hexagonal CrMoTa2N4 (P-6m2) was studied in SevenNet-l3i5 (machine-learned potential), where its lowest zone-center optical phonon frequency (negative if imaginary) equals 26.86 cm-1. tetragonal GaSc2YC (P4/mmm) was studied in PBEsol, where its DOS within ~0.2 eV of EF equals 0.264 states/eV per atom, its Voigt–Reuss–Hill shear modulus equals 79.72 GPa, its E_VRH equals 188.4 GPa, its c11 equals 219.0 GPa, its c12 equals 51.44 GPa and its c13 equals 30.29 GPa. Within MVS, orthorhombic ScCuBe2Te4 (Ama2) is found to have an electron effective mass m* of 1.12 m0. cubic MoZnBa2O6 (Fm-3m) was studied in PBEsol, where its calculated smallest direct gap equals 2.393 eV. Within PET-OMat-S (machine-learned potential), ZrTi2V6 (C2/m) is found to have a Voigt–Reuss–Hill shear modulus of 23.17 GPa, an E_VRH of 65.42 GPa, an isotropic Poisson ratio (VRH) of 0.412, a speed of sound (longitudinal, polycrystalline) of 5.102 km/s, a polycrystalline shear wave velocity of 1.976 km/s and a ΘD (elastic) of 268.6 K. monoclinic Mg2BaSi2O7 (C2/c) (+4.5% biaxial strain parallel to (001), zero out-of-plane strain) was studied in r2SCAN, where its elastic strain energy equals 15.85 meV/atom and its average in-plane stress (σxx + σyy)/2 (tensile > 0) equals 2.884 GPa. Within r2SCAN, tetragonal PtRuW2 (P4/mmm) (lattice fixed to that of W2RuNi) is found to have a mean nearest-neighbour (NN) spacing of 2.700 angstrom and a mean bond length between the Pt site and its 12 nearest neighbours of 2.702 angstrom. Within MACE-MPA-0 (machine-learned potential), Pb2TiTaO6 (P4/mmm) is found to have a heat of formation of -2.36 eV/atom. Within rev-vdW-DF2, rhombohedral TaHfVS6 (R3) is found to have a magnetization M of 0.21 μB per atom. monoclinic SnZnCuAgTe4 (C2) was studied in r2SCAN, where its length of lattice vector a equals 8.814 angstrom, its lattice constant b equals 12.49 angstrom, its cell parameter along the c axis equals 6.235 angstrom, its mass per unit volume equals 5.922 g/cc and its mean nearest-neighbour (NN) spacing equals 2.635 angstrom. Ca2GeS3 (C2/c) was studied in r2SCAN, where its strong-absorption edge at α = 10 × 10⁴ cm⁻¹ equals 2.721 eV, its spectral reflectance at 589 nm equals 24.47 %, its refractive index at a wavelength of 589 nm equals 2.958, its k (589 nm) equals 0.000, its refractive index at a wavelength of 193 nm equals 1.480 and its k (193 nm) equals 1.719. monoclinic CH7P7O4 (Pc) (+2% biaxial strain parallel to (100), zero out-of-plane strain) was studied in r2SCAN+D3(BJ), where its elastic strain energy equals 1.122 meV/atom and its average in-plane stress (σxx + σyy)/2 (tensile > 0) equals 0.579 GPa. Within DD-r2SCANH, monoclinic Zr2SOH2Br2 (Pm) (applied [100]–[010] shear of +1.2%) is found to have a calculated smallest direct gap of 3.947 eV and a median energy of optical excitations of 7.208 eV. Within PBE0, monoclinic FeBaSeO6 (C2) (udud magnetic order) is found to have a calculated band gap of 4.12 eV. orthorhombic WTa11 (Cmmm) ((001) plane strained biaxially by +3%) was studied in BEEF-vdW, where its DOS within ~0.4 eV of EF equals 1.282 states/eV per atom. monoclinic PdPt5Te12 (C2/m) was studied in r2SCAN+D3(BJ), where its heat of formation equals -0.41 eV/atom. Within HISS, rhombohedral Ga4NiCo2Y (R-3m) (-0.5% [0001] uniaxial strain) is found to have a DOS within ~0.2 eV of EF of 0.341 states/eV per atom. cubic MoV4Ti (F-43m) was studied in HSEsol, where its calculated band gap equals 0.00 eV. Within SCAN+rVV10, trigonal TeAs2 (P-3m1) (-0.75% [1-100] uniaxial strain) is found to have a calculated band gap of 0.00 eV. tetragonal CuMgRbTe2 (I-4m2) (+1% [110] uniaxial strain) was studied in r2SCAN, where its electron effective mass m* equals 0.20 m0. CaAu4In2 (I4/mmm) was studied in PET-OMAD-S (machine-learned potential), where its lowest zone-center optical phonon frequency (negative if imaginary) equals 36.93 cm-1. Within HSE06, rhombohedral Sn2IrLiO6 (R3) is found to have a c33 of 208.6 GPa, a c44 of 90.43 GPa, an isotropic Poisson ratio (VRH) of 0.284, a speed of sound (longitudinal, polycrystalline) of 5.722 km/s, a polycrystalline shear wave velocity of 3.145 km/s and a ΘD (elastic) of 466.2 K. tetragonal Ir2GeB2 (I4/mmm) was studied in r2SCAN, where its DOS within ~0.2 eV of EF equals 0.335 states/eV per atom. Within rigid-ion Morse (force field), TiSiO4 (Pmmm) is found to have a lowest zone-center optical phonon frequency (negative if imaginary) of -122.8 cm-1. Within MS1, Sn7C7Si2 (P3m1) is found to have a DOS within ~0.4 eV of EF of 0.222 states/eV per atom. Within rev-vdW-DF2, MoSeTe (Pm) is found to have a DOS within ~0.4 eV of EF of 0.337 states/eV per atom. cubic PtRhV4 (F-43m) ((001) plane strained biaxially by +1.2%) was studied in r2SCAN, where its cell volume per atom equals 13.5 A^3/atom. Within PET-OMAD-S (machine-learned potential), trigonal GaIn5P5As (P3m1) is found to have a Voigt–Reuss–Hill shear modulus of 30.17 GPa, an E_VRH of 78.16 GPa, a c11 of 109.1 GPa, a c12 of 42.86 GPa, a c13 of 36.93 GPa and a c33 of 121.6 GPa. Within TASK, rhombohedral carbon dioxide (R-3c) is found to have an electron effective mass m* of 2.71 m0. Within AM05, tetragonal NbSr2AlO6 (P4/mmm) (remark: doubtful: it includes the strain energy of another functional's geometry) is found to have a heat of formation of -3.07 eV/atom. hexagonal lithium niobite (P63/mmc) (-1.5% [1-100] uniaxial strain) was studied in r2SCAN, where its harmonic mean of the directional hole effective masses equals 0.679 m0, its elastic strain energy equals 3.070 meV/atom and its uniaxial tensile stress (negative in compression) equals -6.594 GPa. monoclinic TlSbF4 (C2) was studied in r2SCAN (remark: doubtful: two programs disagree under PBEsol), where its length of lattice vector a equals 7.706 angstrom, its lattice constant b equals 4.813 angstrom, its cell parameter along the c axis equals 6.377 angstrom and its β (conventional cell) equals 104.4 deg.